## thermal ALD of Ru on Ru(0001) using Ru(acac)3 and Al(CH$_{3}$)$_{3}$, doses: 10 Pa for 2 s then 100 Pa for 10 s, with 5 s purges, acac: acetylacetonate
a mean-field microkinetic model on r²SCAN+rVV10//rev-vdW-DF2 (worse than guessing on published processes) results
remark: this model missed its lab check; the model has no sink for the precursor's carbon, so any that stays limits growth; no growth of Ru, with solid C favoured; that may be false, as this functional puts deposition too far uphill
net growth per cycle (GPC) of Ru at 200 °C: 0.00 atoms/nm²

## thermal ALD of RuSi on Ru/Si-terminated CsCl-type RuSi(110) from Ru(tmm)(CO)3, then SiH2I2, doses: 10 Pa for 2 s then 100 Pa for 10 s, with 5 s purges, tmm: trimethylenemethane
a mean-field microkinetic model on rev-vdW-DF2 (worse than guessing on published processes) results
remark: this model missed its lab check; the model has no sink for the precursor's carbon, so any that stays limits growth; no growth of RuSi, with solid C favoured; that may be false, as this functional puts deposition too far uphill; not yet steady
net growth per cycle (GPC) of Ru at 200 °C: 0.00 atoms/nm²
net growth per cycle (GPC) of Si at 200 °C: 0.00 atoms/nm²
net growth per cycle (GPC) of Ru at 300 °C: 0.00 atoms/nm²
net growth per cycle (GPC) of Si at 300 °C: 0.00 atoms/nm²